{"formula": "Co10NiPtAl4", "sg": "Imm2, #44", "case": "uniaxially strained by -4.5% along [100]", "xc": "GGA-PBEsol", "lattice constant a [Å]": 4.790, "lattice constant b [Å]": 8.230, "lattice constant c [Å]": 9.037, "density [g/cm³]": 8.866, "mean distance to the nearest neighbour [Å]": 2.374, "shortest distance from Ni to its first shell of neighbours [Å]": 2.397}
{"formula": "AgNaIn2Te4", "sg": "I-42m, #121", "xc": "HSE", "lattice constant a [Å]": 6.415, "lattice constant c [Å]": 14.02, "density [g/cm³]": 5.013, "mean distance to the nearest neighbour [Å]": 2.844}
{"formula": "Nb3Co8Ag", "sg": "P3m1, #156", "case": "under 12 GPa pressure", "xc": "GGA-PBEsol", "lattice constant a [Å]": 4.617, "lattice constant c [Å]": 7.541, "density [g/cm³]": 10.24, "mean distance to the nearest neighbour [Å]": 2.408, "mean distance from the Ag site to its 16 nearest neighbours [Å]": 2.731}
{"formula": "GeSn6C", "sg": "R3m, #160", "case": "under 4 GPa pressure", "xc": "r²SCAN", "lattice constant a [Å]": 4.230, "lattice constant c [Å]": 42.63, "density [g/cm³]": 6.011, "mean distance to the nearest neighbour [Å]": 2.532, "shortest distance from C to its first shell of neighbours [Å]": 2.150, "longest distance from C to its first shell of neighbours [Å]": 2.150}
{"formula": "K2PbCd2Te4", "sg": "C2/m, #12", "case": "uniaxially strained by -1% along [100]", "xc": "HSE", "lattice constant a [Å]": 17.11, "lattice constant b [Å]": 4.637, "lattice constant c [Å]": 8.637, "density [g/cm³]": 5.243, "mean distance to the nearest neighbour [Å]": 3.050, "shortest distance from Pb to its first shell of neighbours [Å]": 3.266}
{"formula": "MnV2S6", "sg": "C2/m", "xc": "rev-vdW-DF2", "lattice constant a [Å]": 14.87, "lattice constant b [Å]": 3.148, "lattice constant c [Å]": 6.936, "density [g/cm³]": 3.832, "mean distance to the nearest neighbour [Å]": 2.280, "β of the conventional cell [°]": 111.3}
{"formula": "Ti4Ru5Al", "sg": "P4/mmm, #123", "xc": "GGA-PBEsol", "lattice constant a [Å]": 3.036, "lattice constant c [Å]": 15.11, "density [g/cm³]": 8.628, "mean distance to the nearest neighbour [Å]": 2.605}
{"formula": "γ-molybdenum monocarbide", "case": "+1.5% equibiaxial strain in (0001)", "xc": "r²SCAN", "lattice constant a [Å]": 2.954, "lattice constant c [Å]": 2.802, "density [g/cm³]": 8.465, "mean distance to the nearest neighbour [Å]": 2.207, "shortest distance from Mo to its first shell of neighbours [Å]": 2.207, "longest distance from Mo to its first shell of neighbours [Å]": 2.207, "expt.": "unstrained MoC (γ, hexagonal, P-6m2): a = 2.9 Å, density 8.7 g/cm³"}
{"formula": "RuGaCl6", "sg": "R-3, #148", "case": "+3% equibiaxial strain in (0001)", "xc": "HSE", "lattice constant a [Å]": 6.203, "lattice constant c [Å]": 15.73, "density [g/cm³]": 3.644, "mean distance to the nearest neighbour [Å]": 2.380, "shortest distance from Ga to its first shell of neighbours [Å]": 2.406, "longest distance from Ga to its first shell of neighbours [Å]": 2.406}
{"formula": "Sr2PbSnO", "sg": "P4/mmm, #123", "xc": "r²SCAN", "lattice constant a [Å]": 5.083, "lattice constant c [Å]": 5.134, "density [g/cm³]": 6.474, "mean distance to the nearest neighbour [Å]": 2.757}
{"formula": "MoSiGe", "sg": "P3_212, #153", "case": "-1.5% equibiaxial strain in (11-20)", "xc": "r²SCAN", "lattice constant a [Å]": 4.652, "lattice constant c [Å]": 6.579, "density [g/cm³]": 7.857, "mean distance to the nearest neighbour [Å]": 2.566, "shortest distance from Ge to its first shell of neighbours [Å]": 2.561, "longest distance from Ge to its first shell of neighbours [Å]": 2.757}
{"formula": "In2AlSe4", "sg": "I-42m, #121", "xc": "r²SCAN", "lattice constant a [Å]": 6.459, "lattice constant c [Å]": 9.933, "density [g/cm³]": 4.589, "mean distance to the nearest neighbour [Å]": 2.482}